[dielectric-dependent r2SCAN hybrid on r2SCAN geometries] carborundum (SiC) (P6_3mc), Si replacing C at the Si-core Frank partial of vacancy type, 4H, 1/4[0001] Burgers vector, ⟨11-20⟩ line, (0001) fault, lowest core configuration found, one defect per 12.3 Å of dislocation line (remark: the same calculation in r2SCAN missed its lab check in Si; the clean core has a lower form, which was corrected for; the core shifts or is rebuilt, so it depends on the defects' spacing): Eb to the dislocation (q = 0, Eb > 0 attractive) = 4.19 eV
[r²SCAN] gallium monoarsenide (GaAs) (F-43m), B substituting for Ga at the Ga core of a 30° Shockley partial, Burgers vector 1/6⟨112⟩, line along ⟨110⟩, glide plane (111), core structure: glide set, with its core atoms paired along the line, one defect per 16.0 Å of line (remark: this method missed its lab check in Si): Eb to the dislocation (q = 0, Eb > 0 attractive) = 0.37 eV